{"compound": "BiPS₂I₂", "space_group": "Pm", "method": "AFQMC", "cohesive energy Ec [eV atom⁻¹]": 2.707}